DFT results

Calculations on the reaction O-SiH3* + tBuOH → O-SiH2(OtBu)* + H2 (co-reactant's ligand exchange; following O-H* + SiH3(NiPr2) → O-SiH3* + HNiPr2; the grafted Si is bonded to one O of the surface) on (101)-oriented alpha-cristobalite SiO2 with a silanol number of 4.9 OH/nm2 (all single silanols) (lateral cell size 1.63 nm²) with HSE06-D3(BJ)//r²SCAN+rVV10 yield a lowest unoccupied energy level of the product slab with respect to vacuum, without any gaseous by-product of -0.95 eV.